Simulation summary

Compound	System	Functional	Remark	IIR per cell (E ⊥ surface) [km/mol]
amorphous SiO₂ with 4.1 OH/nm²	band of the O-H stretch of hydrogen-bonded OH bonded to Si (the lower in wavenumber of 2 such; one mode per cell) at the reacting site before the step O-H* + SiMe3(OEt) → O-SiMe2(OEt)* + CH4, supercell cross-section 1.5 nm²	r2SCAN+rVV10	not checked against measurements; one small patch, and a learned potential made the glass	0.1